Simulation summary

| Compound | System | Theory | Remark | EB(F 1s) (adsorbate-free surface E_vac = 0, calibrated to one experimental line) [eV] |
|---|---|---|---|---|
| hydroxylated monoclinic HfO2(-111), with 2.3 terminal OH, 2.3 bridging OH and 2.3 H2O per nm² | F atom (bonded to Hf of the surface; accepting 2 H bonds from O) of reacted HF (split into F (on Hf) and H (on O)), coverage 0.76 per nm² | PBEsol ΔSCF on r2SCAN+rVV10 geometries | its lab check passed, but had no case like this; other products may be lower | 689.46 |